F1 Ga1 S1 [#156], atomically thin sheet, 1L nanosheet by HSE06+BSE -> electron–hole binding energy of the lowest direct excitonic state 1.305 eV, lowest dipole-allowed exciton energy 3.480 eV
InGa3Se4 [P2/m], sheet, 1 layer by HSE06+BSE -> electron–hole binding energy of the lowest direct excitonic state 0.532 eV, lowest dipole-allowed exciton energy 2.409 eV
C1 N2 Zn1 [#122] by HSE06+BSE -> electron–hole binding energy of the lowest direct excitonic state 0.792 eV, lowest dipole-allowed exciton energy 4.478 eV, BSE refractive index at 589 nm 1.979
Al2 Ga1 Li3 O6 [#12] by G0W0+BSE -> electron–hole binding energy of the lowest direct excitonic state 0.608 eV, lowest dipole-allowed exciton energy 7.352 eV, BSE refractive index at 589 nm 1.802
Sr2WO5 [C2] by HSE06+BSE -> electron–hole binding energy of the lowest direct excitonic state 1.906 eV, lowest dipole-allowed exciton energy 3.515 eV, BSE refractive index at 589 nm 1.980
Sc2S3 [P-3m1], sheet, 1 layer by G0W0+BSE -> electron–hole binding energy of the lowest direct excitonic state 0.750 eV, lowest dipole-allowed exciton energy 3.637 eV
Ge1 I2 [#166], atomically thin sheet, 1L nanosheet by HSE06+BSE -> electron–hole binding energy of the lowest direct excitonic state 0.714 eV, lowest dipole-allowed exciton energy 2.554 eV
Al1 B1 P2(100) slab [#31], film thickness 5.2 Å by HSE06+BSE -> electron–hole binding energy of the lowest direct excitonic state 0.678 eV
Hf1 Se2 [#166], atomically thin sheet, 1L nanosheet by HSE06+BSE -> electron–hole binding energy of the lowest direct excitonic state 0.513 eV, lowest dipole-allowed exciton energy 1.652 eV
Pb1 S2, (010)-oriented film, film thickness ~10 Å by HSE06+BSE -> electron–hole binding energy of the lowest direct excitonic state 0.391 eV, lowest dipole-allowed exciton energy 0.929 eV
N-phase NaNbO3 by G0W0+BSE -> electron–hole binding energy of the lowest direct excitonic state 0.576 eV, BSE refractive index at 589 nm 2.328
Cs3TeO4F [P-43m] by G0W0+BSE -> electron–hole binding energy of the lowest direct excitonic state 2.857 eV, lowest dipole-allowed exciton energy 4.762 eV, BSE refractive index at 589 nm 1.575